r2SCAN+rVV10 gives a surface Ti atom (bonded to 5 O, and to F of the adsorbate; 0.9 Å below the adsorbate-free surface's top heavy atom) beside intact adsorbed octafluorocyclobutane on clean anatase TiO$_{2}$(101) surface (adsorbed at a surface density of 0.86 × 10¹⁴ per cm²) a min. Ti-O bond distance of 1.78 Å, a distance from Ti to its farthest bonded O neighbor of 2.02 Å and an interatomic distance of the Ti-F bond (substrate to adsorbate) of 2.44 Å.